DFT results

RPBE run on beryllium diffusion along the coincidence-site-lattice interface between rhodium (111) and titanium-terminated TiN(111), coincidence-site match of 16:13 surface cells, θ = 13.9°, TiN strain -0.4%, -0.4% (remark: the same calculation in r2SCAN missed its lab check; an idealized interface) finished: migration barrier of the Be interstitial or interstitialcy (along [-101]) = 1.48 eV, migration barrier of the Be interstitial or interstitialcy (along [1-21]) = 1.48 eV